## amorphous sp²-bonded BN, reaction B-N + H2S → B-SH + H-N of one molecule with one B-N bond, at the bond with the lowest transition state found
r2SCAN on r2SCAN+rVV10 geometries results
remark: barely checked against measurements; the glass is a bond-switching model; probably about 0.2 eV too low, to judge by coupled cluster on molecules
reaction barrier measured from the molecule's most stable state beside the bond: 0.65 eV